Simulation summary

Within r²SCAN+rVV10, hexagonal SrAgP (P63/mmc) is found to have a ρ of 5.46 g/cm3, an E_compound − E_competing phases of -53 meV per atom and an E_coh of 3.78 eV per atom.
orthorhombic Ba4Mn3O10 (Cmce) was studied in r²SCAN+U, where its formation energy equals -2.61 eV per atom.
rhombohedral CaMnSe2 (R-3m) was studied in hybrid DFT (HSE06), where its calculated min. direct gap equals 2.68 eV and its calculated band gap in the presence of spin-orbit coupling equals 2.65 eV.
Within r²SCAN+D4, C6ON4 (P21/c) is found to have a magnetization M of 0.00 μ_B/atom.
trigonal Ba2Mg(CO3)3 (P31c) was studied in DFT (r2SCAN), where its formation energy equals -2.35 eV per atom.
AgRhS2 (P21/m) was studied in the RPA on a reaction (on r²SCAN's orbitals), where its reaction energy ΔE for decomposition releasing solid S in the random-phase approximation equals 0.42 eV per S atom.
Within an independent-particle absorption spectrum (r²SCAN, shifted to HSE06's gap), tetragonal La2O2Te (I4/mmm) (gap: HSE06, wavelength: 589, thickness: 500) is found to have a calculated absorption onset offset E_onset − Eg of 0.29 eV, a n at 589 nm of 2.61 and a birefringence at 589 nm of 0.201.
orthorhombic LiClO4 (Pnma) was studied in DFT (r2SCAN), where its bulk elastic modulus equals 30 GPa.
tetragonal LaPd5Sb (P4/mmm) was studied in r²SCAN+rVV10, where its cell volume per atom equals 18.7 Å^3/atom.
Within DFT (r2SCAN), hexagonal YAlCO (P63mc) is found to have a magnetization M of 0.00 μ_B/atom.
MoPt2-type WPt2 was studied in DFT (r2SCAN), where its ρ equals 20.95 g/cm3, its E_compound − E_competing phases equals -75 meV per atom, its E_coh equals 6.79 eV per atom and its electronic density of states at the Fermi level N(EF) equals 0.55 per eV per atom.
Within r²SCAN+rVV10, orthorhombic Au2SnSeS2(100) surface (Cmc21) is found to have a VBM depth below vacuum of 6.16 eV.